DFT results

- a 3-layer stack of WSi2N4 in AbBcBbA BcCaCcB CaAbAaC stacking, sites lettered from the bottom, anions in capitals: DFT-LDA (remark: not checked against measurements) absolute VBM position (referenced to the vacuum above) -5.053 eV, E_CBM w.r.t. the vacuum above the top surface -3.278 eV
- 5-layer-thick MoS2 film stacked AbA-BcB-AbA-CaC-AbA, sites labeled bottom to top, uppercase for anions and lowercase for cations: DFT-LDA (remark: not checked against measurements) absolute VBM position (referenced to the vacuum above) -5.396 eV, E_CBM w.r.t. the vacuum above the top surface -4.612 eV
- R-stacked bilayer of trigonal prismatic WS2 with the top-layer anions directly above the bottom-layer metal atoms, 8 GPa pressure applied perpendicular to the layers, first letter is the lowest site, anion sites in capitals: HSE06 on r2SCAN+rVV10 geometries (remark: not checked against measurements) valence band maximum at the Γ point with respect to the top-surface vacuum level -5.357 eV, proportion of the valence-band-edge state localised in layer 1 from the bottom 45 %, proportion of the valence-band-edge state localised in layer 2 from the bottom 55 %, conduction band minimum at K relative to the top vacuum level -4.039 eV, proportion of the conduction-band-edge state localised in layer 1 from the bottom 100 %, proportion of the conduction-band-edge state localised in layer 2 from the bottom 0.00 %
- 1L-GeS in the SnS-type phase, biaxial strain of +4%, optimized from a polar starting geometry: r2SCAN+rVV10 (remark: not checked against measurements) valence band maximum at the Γ point with respect to the top-surface vacuum level -5.417 eV, E_C − E_vac,top at 0.73 of the Γ→Y path -3.227 eV
- 4-layer stack of H-MoTe2 in AbA CaC AcA CbC stacking, sites labeled bottom to top, uppercase for anions and lowercase for cations: r2SCAN+rVV10 (remark: not checked against measurements) valence band maximum at the Γ point with respect to the top-surface vacuum level -5.033 eV, proportion of the valence-band-edge state localised in layer 1 from the bottom 10 %, proportion of the valence-band-edge state localised in layer 2 from the bottom 40 %, proportion of the valence-band-edge state localised in layer 3 from the bottom 40 %, proportion of the valence-band-edge state localised in layer 4 from the bottom 10 %, E_C − E_vac,top at 0.60 of the Γ→K path -4.027 eV
- a bilayer of WSSe (S-W-Se from the bottom) on MoSSe (Se-Mo-S from the bottom) in AbA BcB stacking, sites lettered from the bottom, anions in capitals, strained to a common lattice: rev-vdW-DF2 with spin-orbit coupling (remark: not checked against measurements) valence band maximum at the Γ point with respect to the top-surface vacuum level -4.801 eV, proportion of the valence-band-edge state localised in layer 1 from the bottom 42 %, proportion of the valence-band-edge state localised in layer 2 from the bottom 58 %, conduction band minimum at K relative to the top vacuum level -3.923 eV, proportion of the conduction-band-edge state localised in layer 1 from the bottom 100 %, proportion of the conduction-band-edge state localised in layer 2 from the bottom 0.00 %
- α-In2Se3 homobilayer in the AbBcA BaCcB configuration with both tetrahedrally coordinated sides at the outer surfaces, sites labeled bottom to top, uppercase for anions and lowercase for cations: rev-vdW-DF2 with spin-orbit coupling (remark: not checked against measurements; a layer's own planes slip at some shifts, so it may keep its form only by symmetry) valence band maximum at the Γ point with respect to the top-surface vacuum level -5.205 eV, proportion of the valence-band-edge state localised in layer 1 from the bottom 58 %, proportion of the valence-band-edge state localised in layer 2 from the bottom 42 %, CBM at Γ vs. vacuum (top surface) -4.745 eV, proportion of the conduction-band-edge state localised in layer 1 from the bottom 48 %, proportion of the conduction-band-edge state localised in layer 2 from the bottom 52 %
- an antiparallel bilayer of ZrSe2 in AbC AcB stacking, under a vertical pressure of 4 GPa, sites lettered from the bottom, anions in capitals: rev-vdW-DF2 (remark: not checked against measurements) absolute VBM position (referenced to the vacuum above) -5.664 eV, E_CBM w.r.t. the vacuum above the top surface -5.305 eV
- 4-layer stack of InSe in AbbA CaaC AccA CaaC stacking, sites labeled bottom to top, uppercase for anions and lowercase for cations: r2SCAN+rVV10 (remark: not checked against measurements) vacuum-aligned VBM (upper-side vacuum as zero, at 0.11 of the Γ-to-K path) -5.740 eV, proportion of the valence-band-edge state localised in layer 1 from the bottom 16 %, proportion of the valence-band-edge state localised in layer 2 from the bottom 36 %, proportion of the valence-band-edge state localised in layer 3 from the bottom 34 %, proportion of the valence-band-edge state localised in layer 4 from the bottom 14 %, CBM at Γ vs. vacuum (top surface) -4.543 eV
- a bilayer of WSSe (Se-W-S from the bottom) on MoSe2 in AbA CaC stacking, sites lettered from the bottom, anions in capitals, strained to a common lattice: rev-vdW-DF2 (remark: not checked against measurements) absolute VBM position (referenced to the vacuum above) -5.882 eV, E_CBM w.r.t. the vacuum above the top surface -4.683 eV
- 3-layer stack of MoSi2N4 in AbBcBbA BcCaCcB CbBaBbC stacking, sites labeled bottom to top, uppercase for anions and lowercase for cations: DFT-LDA (remark: not checked against measurements) absolute VBM position (referenced to the vacuum above) -5.407 eV, E_CBM w.r.t. the vacuum above the top surface -3.813 eV
- 3-monolayer-thick WSe2 film stacked as AbA CaC AbA, sites labeled bottom to top, uppercase for anions and lowercase for cations: optB86b-vdW (remark: not checked against measurements) absolute VBM position (referenced to the vacuum above) -5.131 eV, E_CBM w.r.t. the vacuum above the top surface -3.929 eV
- stack of MoS2, WS2 and WS2 (bottom to top) in AbA BcB CbC stacking, stacking sequence read from the bottom up, capital letters denote anions, lattice-matched by strain: HSE06 on r2SCAN+rVV10 geometries (remark: not checked against measurements) valence band maximum at the Γ point with respect to the top-surface vacuum level -5.645 eV, proportion of the valence-band-edge state localised in layer 1 from the bottom 12 %, proportion of the valence-band-edge state localised in layer 2 from the bottom 61 %, proportion of the valence-band-edge state localised in layer 3 from the bottom 27 %, conduction band minimum at K relative to the top vacuum level -4.249 eV, proportion of the conduction-band-edge state localised in layer 1 from the bottom 100 %
- 5-layer stack of BN in Ab Ca Ab Ba Ab stacking, sites labeled bottom to top, uppercase for anions and lowercase for cations: DFT-LDA (remark: not checked against measurements) absolute VBM position (referenced to the vacuum above) -6.034 eV, E_CBM w.r.t. the vacuum above the top surface -2.020 eV
- parallel bilayer of MgCl2 on H-MoTe2 in AbA BcA stacking, stacking sequence read from the bottom up, capital letters denote anions, lattice-matched by strain: DFT-LDA (remark: not checked against measurements) absolute VBM position (referenced to the vacuum above) -4.998 eV, E_CBM w.r.t. the vacuum above the top surface -3.817 eV
- monolayer WS2 on a polar monolayer of α-In2Se3-type Ga2S3, 2×2 on √3×√3 cells, rotated by 30°, the polar layer strained to fit, the polar layer's dipole away from WS2, which lies on its sixfold side: rev-vdW-DF2 (remark: not checked against measurements) absolute VBM position (referenced to the vacuum above) -5.942 eV, E_CBM w.r.t. the vacuum above the top surface -5.378 eV
- 4-layer stack of GaS in AbbA BccB CaaC AbbA stacking, sites labeled bottom to top, uppercase for anions and lowercase for cations: r2SCAN+rVV10 (remark: not checked against measurements) vacuum-aligned VBM (upper-side vacuum as zero, at 0.03 of the Γ-to-K path) -5.978 eV, proportion of the valence-band-edge state localised in layer 1 from the bottom 12 %, proportion of the valence-band-edge state localised in layer 2 from the bottom 36 %, proportion of the valence-band-edge state localised in layer 3 from the bottom 38 %, proportion of the valence-band-edge state localised in layer 4 from the bottom 14 %, CBM energy at the M point referenced to the top-surface vacuum level -3.904 eV
- vdW heterostructure of one WSe2 layer atop two MoSe2 layers stacked AbA BaB AbA, stacking sequence read from the bottom up, capital letters denote anions, lattice-matched by strain: rev-vdW-DF2 (remark: not checked against measurements) absolute VBM position (referenced to the vacuum above) -5.220 eV, E_CBM w.r.t. the vacuum above the top surface -4.201 eV
- 1L-SnSe in the SnS-type phase, biaxial strain of -4%, optimized from a polar starting geometry: DFT (PBEsol) (remark: not checked against measurements; it has no polar well) absolute VBM position (referenced to the vacuum above) -4.232 eV, E_CBM w.r.t. the vacuum above the top surface -3.313 eV
- stack of α-In2Se3-type Ga2Se3 (fourfold side up), α-In2Se3-type Ga2Se3 (fourfold side down) and α-In2Se3-type Ga2Se3 (fourfold side up) (bottom to top) in AcBbA BcCaB CbAaC stacking, sites labeled bottom to top, uppercase for anions and lowercase for cations: HSE06 on r2SCAN+rVV10 geometries (remark: not checked against measurements) valence band maximum at 0.32 of the way from Γ to M relative to the upper vacuum level -5.248 eV, proportion of the valence-band-edge state localised in layer 1 from the bottom 0.00 %, proportion of the valence-band-edge state localised in layer 2 from the bottom 64 %, proportion of the valence-band-edge state localised in layer 3 from the bottom 35 %, CBM at Γ vs. vacuum (top surface) -3.645 eV, proportion of the conduction-band-edge state localised in layer 1 from the bottom 36 %
- anti-aligned PtS2 bilayer in the AbC AcB registry, 8 GPa pressure applied perpendicular to the layers, first letter is the lowest site, anion sites in capitals: rev-vdW-DF2 (remark: not checked against measurements) absolute VBM position (referenced to the vacuum above) -5.641 eV, E_CBM w.r.t. the vacuum above the top surface -4.857 eV
- antiparallel bilayer of CdI2-type ZnCl2 on H-MoTe2 in AbA BaC stacking, stacking sequence read from the bottom up, capital letters denote anions, lattice-matched by strain: r2SCAN+rVV10 (remark: not checked against measurements) K-point valence band edge referenced to the upper vacuum level -4.944 eV, proportion of the valence-band-edge state localised in layer 1 from the bottom 100 %, proportion of the valence-band-edge state localised in layer 2 from the bottom 0.00 %, conduction band minimum at K relative to the top vacuum level -3.745 eV, proportion of the conduction-band-edge state localised in layer 1 from the bottom 100 %, proportion of the conduction-band-edge state localised in layer 2 from the bottom 0.00 %
- H-WSTe/MoSe2 heterobilayer with AbA BaB stacking (top layer Te-W-S from the bottom up), stacking sequence read from the bottom up, capital letters denote anions, lattice-matched by strain: DFT-LDA (remark: not checked against measurements) absolute VBM position (referenced to the vacuum above) -6.027 eV, E_CBM w.r.t. the vacuum above the top surface -5.235 eV
- PtSe2/CuInP2Se6 heterostructure (monolayer on polar monolayer), √3×√3/1×1 supercell, twist angle 30°, polar layer strained to match, its polarization pointing toward PtSe2, which is on its Cu side: rev-vdW-DF2 (remark: not checked against measurements) absolute VBM position (referenced to the vacuum above) -5.823 eV, E_CBM w.r.t. the vacuum above the top surface -4.769 eV
- bilayer of WSSe (S-W-Se from the bottom) in AbA BcB stacking, sites labeled bottom to top, uppercase for anions and lowercase for cations: rev-vdW-DF2 with spin-orbit coupling (remark: not checked against measurements) K-point valence band edge referenced to the upper vacuum level -4.496 eV, proportion of the valence-band-edge state localised in layer 1 from the bottom 100 %, proportion of the valence-band-edge state localised in layer 2 from the bottom 0.00 %, E_C − E_vac,top at 0.55 of the Γ→K path -3.649 eV, proportion of the conduction-band-edge state localised in layer 1 from the bottom 10 %, proportion of the conduction-band-edge state localised in layer 2 from the bottom 90 %
- bilayer van der Waals heterostructure of SnS2 on ZrS2 with parallel AbC BcA stacking, stacking sequence read from the bottom up, capital letters denote anions, lattice-matched by strain: HSE06 on r2SCAN+rVV10 geometries (remark: not checked against measurements) valence band maximum at the Γ point with respect to the top-surface vacuum level -7.127 eV, proportion of the valence-band-edge state localised in layer 1 from the bottom 99 %, proportion of the valence-band-edge state localised in layer 2 from the bottom 1 %, CBM energy at the M point referenced to the top-surface vacuum level -5.209 eV, proportion of the conduction-band-edge state localised in layer 1 from the bottom 80 %, proportion of the conduction-band-edge state localised in layer 2 from the bottom 20 %
- antiparallel bilayer of WSi2N4 on MoSi2N4 in AbBcBbA BaAcAaB stacking, stacking sequence read from the bottom up, capital letters denote anions, lattice-matched by strain: DFT-LDA (remark: not checked against measurements) absolute VBM position (referenced to the vacuum above) -5.343 eV, E_CBM w.r.t. the vacuum above the top surface -3.826 eV
- single MoS2 sheet on a polar monolayer Ga2S3 substrate of the α-In2Se3 structure type, 2×2/√3×√3 stacking, 30° rotation, mismatch taken up by the polar layer, its sixfold-coordinated side facing MoS2 and its dipole pointing away: rev-vdW-DF2 (remark: not checked against measurements) absolute VBM position (referenced to the vacuum above) -6.168 eV, E_CBM w.r.t. the vacuum above the top surface -5.403 eV
- single WSe2 sheet on a polar monolayer Ga2Se3 substrate of the α-In2Se3 structure type, 2×2/√3×√3 stacking, 30° rotation, mismatch taken up by the polar layer, its sixfold-coordinated side facing WSe2 and its dipole pointing away: r2SCAN+rVV10 (remark: not checked against measurements) valence band maximum relative to the vacuum above (at K in the supercell's folded zone) -5.352 eV, proportion of the valence-band-edge state localised in layer 1 from the bottom 0.00 %, proportion of the valence-band-edge state localised in layer 2 from the bottom 100 %, CBM energy vs. upper vacuum level (supercell Γ point) -4.914 eV, proportion of the conduction-band-edge state localised in layer 1 from the bottom 93 %, proportion of the conduction-band-edge state localised in layer 2 from the bottom 7 %
- MoS2/CuInP2S6 heterostructure (monolayer on polar monolayer), 2×2 stacked on 1×1, lattice mismatch accommodated by straining the polar layer, polarized away from MoS2 with its Cu on the far side: r2SCAN+rVV10 (remark: not checked against measurements) valence band maximum relative to the vacuum above (at Γ in the supercell's folded zone) -6.116 eV, proportion of the valence-band-edge state localised in layer 1 from the bottom 5 %, proportion of the valence-band-edge state localised in layer 2 from the bottom 95 %, CBM energy vs. upper vacuum level (supercell Γ point) -5.059 eV, proportion of the conduction-band-edge state localised in layer 1 from the bottom 97 %, proportion of the conduction-band-edge state localised in layer 2 from the bottom 3 %
- a parallel bilayer of PtSe2 on HfSe2 in AbC AbC stacking, sites lettered from the bottom, anions in capitals, strained to a common lattice: r2SCAN+rVV10 (remark: not checked against measurements) vacuum-aligned VBM (upper-side vacuum as zero, at 0.24 of the Γ-to-K path) -5.860 eV, proportion of the valence-band-edge state localised in layer 1 from the bottom 24 %, proportion of the valence-band-edge state localised in layer 2 from the bottom 76 %, CBM energy at the M point referenced to the top-surface vacuum level -5.080 eV, proportion of the conduction-band-edge state localised in layer 1 from the bottom 99 %, proportion of the conduction-band-edge state localised in layer 2 from the bottom 1 %
- 1L-NbOBr2 in the NbOI2-type phase, biaxial strain of +1%, optimized from a polar starting geometry: DFT (PBEsol) (remark: not checked against measurements) absolute VBM position (referenced to the vacuum above) -5.614 eV, E_CBM w.r.t. the vacuum above the top surface -4.773 eV